Simulation summary

With DFT-r2SCAN, we obtain for VF4 (space group P2_1/c) a largest site-resolved magnetic moment of 0.74 Bohr magnetons, a magnetic polarization J of 0.00 T and a ferromagnetic stabilization energy relative to the lowest competing magnetic order of -10 meV per magnetic atom. Calculations on VPdAu (space group Ama2) with DFT-r2SCAN yield a largest site-resolved magnetic moment of 1.96 Bohr magnetons, a magnetic polarization J of 0.00 T, an absolute spin polarisation at the Fermi level of 0.00 % and a ferromagnetic stabilization energy relative to the lowest competing magnetic order of -153.5 meV per magnetic atom. Calculations on Ni2GaAlS5 (space group Pmc2_1) with r2SCAN+rVV10 (remark: the magnetic order is undecided) yield a largest site-resolved magnetic moment of 1.37 Bohr magnetons, a magnetic polarization J of 0.00 T, an absolute spin polarisation at the Fermi level of 94 % and a ferromagnetic stabilization energy relative to the lowest competing magnetic order of -87 meV per magnetic atom. With DFT-r2SCAN, we obtain for MnCo2Ir (space group P4/nmm) a largest site-resolved magnetic moment of 3.51 Bohr magnetons, a magnetic polarization J of 1.86 T, an absolute spin polarisation at the Fermi level of 23 % and a ferromagnetic stabilization energy relative to the lowest competing magnetic order of 29 meV per magnetic atom. Calculations on TaCrRu2 (space group Fm-3m) with DFT-r2SCAN yield a largest site-resolved magnetic moment of 2.92 Bohr magnetons, a magnetic polarization J of 0.00 T, an absolute spin polarisation at the Fermi level of 0.00 % and a ferromagnetic stabilization energy relative to the lowest competing magnetic order of -32 meV per magnetic atom. With r2SCAN+U, we obtain for BeTi2O4 (space group P21/c) a largest site-resolved magnetic moment of 0.72 Bohr magnetons, a magnetic polarization J of 0.17 T and a ferromagnetic stabilization energy relative to the lowest competing magnetic order of -6 meV per magnetic atom. Calculations on GeIr2O7 (space group P21/c) with r2SCAN+rVV10 yield a largest site-resolved magnetic moment of 0.28 Bohr magnetons and a ferromagnetic stabilization energy relative to the lowest competing magnetic order of -20 meV per magnetic atom. With DFT-HSE06, we obtain for MnMoBO4 (space group P2_1) a largest site-resolved magnetic moment of 4.22 Bohr magnetons, a magnetic polarization J of 0.00 T and a ferromagnetic stabilization energy relative to the lowest competing magnetic order of -8 meV per magnetic atom. Calculations on Mg2VSe4F (space group P2_1/m) with r2SCAN+rVV10 (remark: the magnetic order is undecided) yield a largest site-resolved magnetic moment of 1.83 Bohr magnetons, a magnetic polarization J of 0.00 T, an absolute spin polarisation at the Fermi level of 0.00 % and a ferromagnetic stabilization energy relative to the lowest competing magnetic order of -1 meV per magnetic atom. With r2SCAN+U, we obtain for YTiO3 (space group P-1) a largest site-resolved magnetic moment of 0.68 Bohr magnetons, a magnetic polarization J of 0.00 T and a ferromagnetic stabilization energy relative to the lowest competing magnetic order of -16.9 meV per magnetic atom. In the lab, YTiO3 (Pnma) shows an ordered moment of 0.77 μB (powder, for Ti, low temperature, neutron diffraction). In the lab, YTiO3 (phase not stated) shows a saturation moment per atom of 0.168 μB (4.2 K, b and c are easy axes, magnetization). With DFT-r2SCAN, we obtain for SrN2 (space group Immm) a largest site-resolved magnetic moment of 0.33 Bohr magnetons, a magnetic polarization J of 0.00 T and a ferromagnetic stabilization energy relative to the lowest competing magnetic order of -45.5 meV per magnetic atom. Calculations on Mn2SiO6 (space group Pnnm) with r2SCAN+U yield a largest site-resolved magnetic moment of 2.50 Bohr magnetons, a magnetic polarization J of 0.00 T and a ferromagnetic stabilization energy relative to the lowest competing magnetic order of -17.8 meV per magnetic atom. Calculations on Mg3VO4 (space group I4132) with r2SCAN+U yield a largest site-resolved magnetic moment of 2.19 Bohr magnetons, a magnetic polarization J of 0.00 T and a ferromagnetic stabilization energy relative to the lowest competing magnetic order of -204 meV per magnetic atom. With r2SCAN+rVV10, we obtain for Au2UTe6 (space group C2/m) (remark: the magnetic order is undecided) a largest site-resolved magnetic moment of 2.24 Bohr magnetons, a magnetic polarization J of 0.00 T, an absolute spin polarisation at the Fermi level of 0.00 % and a ferromagnetic stabilization energy relative to the lowest competing magnetic order of 0.0 meV per magnetic atom. With DFT-r2SCAN, we obtain for Zr3N (space group Im-3) (remark: the magnetic order is undecided) a largest site-resolved magnetic moment of 0.05 Bohr magnetons, a magnetic polarization J of 0.07 T, an absolute spin polarisation at the Fermi level of 5 % and a ferromagnetic stabilization energy relative to the lowest competing magnetic order of 1 meV per magnetic atom. With r2SCAN+rVV10, we obtain for FeScAlCrTe6 (space group Cm) a largest site-resolved magnetic moment of 3.40 Bohr magnetons, a magnetic polarization J of 0.00 T and a ferromagnetic stabilization energy relative to the lowest competing magnetic order of -127 meV per magnetic atom. Calculations on CsTlMnCl6 (space group F-43m) with HSEsol yield a largest site-resolved magnetic moment of 4.41 Bohr magnetons, a magnetic polarization J of 0.00 T and a ferromagnetic stabilization energy relative to the lowest competing magnetic order of -37 meV per magnetic atom. With r2SCAN+U, we obtain for LiMoSiO4 (space group Pnma) a largest site-resolved magnetic moment of 1.76 Bohr magnetons, a magnetic polarization J of 0.00 T and a ferromagnetic stabilization energy relative to the lowest competing magnetic order of -7 meV per magnetic atom. Calculations on RuO2 (space group I4/m) with DFT-r2SCAN yield a largest site-resolved magnetic moment of 0.80 Bohr magnetons, a magnetic polarization J of 0.00 T, an absolute spin polarisation at the Fermi level of 0.00 % and a ferromagnetic stabilization energy relative to the lowest competing magnetic order of -59 meV per magnetic atom. Calculations on CoPd5Si2 (space group P-4) with DFT-r2SCAN yield a largest site-resolved magnetic moment of 1.97 Bohr magnetons, a magnetic polarization J of 0.00 T, an absolute spin polarisation at the Fermi level of 0.00 % and a ferromagnetic stabilization energy relative to the lowest competing magnetic order of -7 meV per magnetic atom. Calculations on MnAlGe2 (space group Cmcm) with DFT-r2SCAN yield a largest site-resolved magnetic moment of 2.19 Bohr magnetons, a magnetic polarization J of 0.00 T, an absolute spin polarisation at the Fermi level of 0.00 % and a ferromagnetic stabilization energy relative to the lowest competing magnetic order of -62 meV per magnetic atom. With DFT-HSE06, we obtain for Ni2NbO5 (space group P-1) a largest site-resolved magnetic moment of 1.70 Bohr magnetons, a magnetic polarization J of 0.00 T and a ferromagnetic stabilization energy relative to the lowest competing magnetic order of -1 meV per magnetic atom. Calculations on Ti6Ge (space group P-6m2) with DFT-r2SCAN yield a largest site-resolved magnetic moment of 0.63 Bohr magnetons, a magnetic polarization J of 0.01 T and an absolute spin polarisation at the Fermi level of 4 %. Calculations on CoNi2Be3 (space group P63/mmc) with DFT-r2SCAN yield a largest site-resolved magnetic moment of 1.33 Bohr magnetons, a magnetic polarization J of 0.00 T, an absolute spin polarisation at the Fermi level of 0.00 % and a ferromagnetic stabilization energy relative to the lowest competing magnetic order of -49.6 meV per magnetic atom.